DFT results

BaCaTi2O6 (space group Amm2), Pb dopant on a Ba site, 1-in-4 replacement / r2SCAN meta-GGA / cell length a 7.790 Å / unit-cell parameter b 5.567 Å / c-axis lattice parameter 5.627 Å / average bond length at the dopant site (12 nearest neighbors) 2.836 Å / relative variation of the volume per atom -0.452 %
Pb2ZrTiO6 (space group I4mm), Ta dopant on a Zr site, 1-in-4 replacement / DFT (PBEsol) / calculated largest gap near E_F 2.148 eV / calculated energy of the lowest unoccupied state relative to the highest occupied state 0.000 eV
wurtzite AlP / DFT-LDA / formation energy from the elements -0.60 eV/atom; vs experiment: AlP (F-43m): formation enthalpy -166.5 kJ/mol (single crystal, 298 K)
Cu / DFT-LDA / electronic DOS in a window of about ±0.2 eV centered on the Fermi energy 0.284 states/eV per atom / avg. Fermi velocity v_F 11.76 10⁵ m/s